First-principles data

Q: What does r²SCAN+rVV10 give for the etch step (*Si)2(*SiH)GeH + Cl2(g) → (*Si)2GeHCl + *SiHCl (Cl2 breaking the Ge-Si dimer bond) on Si0.5Ge0.5(100)-(2×1), with one H on each dimer atom (at a site where one Ge atom starts bonded to H at 1.54, Si at 2.40, Si at 2.41, Si at 2.44 Å, 1.22 nm² cell) (remark: this method missed its lab check on barriers; a lower path may exist; one random arrangement of the alloy)?
A: The intrinsic activation energy (relative to the adsorbed reactant) is 0.29 eV, the energy of the TS referenced to the separated reactants is 0.04 eV, the reverse activation barrier, E_a,rev is 3.24 eV and the overall energy barrier (largest energy rise from any state to any later state) is 0.29 eV.

Task: estimate the rev-vdW-DF2//r²SCAN+rVV10 result for the etch step (*Si)SiBr3 + H2O(g) → *SiH + SiBr3(OH)(g) (H2O breaking the last Si-Si back bond) on Si(111) with a single hydrogen atom chemisorbed on each first-layer silicon atom (1.15 nm² surface cell) (remark: r2SCAN+rVV10 missed its lab check on barriers).
Answer: energy barrier from the adsorbed reactants to the transition state 1.79 eV, ΔE‡ measured from the separated reactants 1.60 eV, activation energy of the reverse reaction starting from the adsorbed products 2.31 eV and effective barrier (largest energy rise from an earlier to a later state along the pathway, including desorption) 1.79 eV